Simulation summary

* MoB, (100)-oriented slab, ca. 8 Å thick, outermost molybdenum exchanged for tungsten: vdW-DF3-opt2 vacuum work function 5.0 eV
* In₂HfSe₃ (P2₁/m), two-dimensional (2D) nanosheet, 2-layer-thick film: rVV10 effective mass of electrons 0.47 mₑ
* ordered CdSe₀.₅S₀.₅ (Pmc2₁): HSE06 effective mass of electrons 0.14 mₑ
* TaNb₄Se₂S₂(0 0 1) (C2/m), 20.8 Å thick: r2SCAN average nearest-neighbour interatomic distance 2.580 Å, film thickness measured between the outermost atomic centers 19.62 Å, minimum nearest-neighbour distance 2.489 Å